| Crystal | Space group | Case | Theory | Remark | Result |
|---|---|---|---|---|---|
| C10H9N3 | P-1 | at 1 GPa | r2SCAN+rVV10 | - | theoretical Eg^dir 2.844 eV |
| Sc2BiSb | P3m1 | ordered P3m1 structure with 25% unlike-atom pairs | PBEsol | - | average DOS within approximately ±0.4 eV of the Fermi level 0.286 states/eV per atom |
| SrCaAu2F8 | I422 | - | SevenNet-0 (machine-learned potential) | without LO-TO splitting | highest phonon wavenumber at q = 0 (without LO–TO splitting) 398 1/cm |
| BaSr2Lu2O6 | I4/mmm | - | MACE-MPA-0+D3(BJ) (machine-learned potential) | - | mean atomic volume 17 A^3/atom |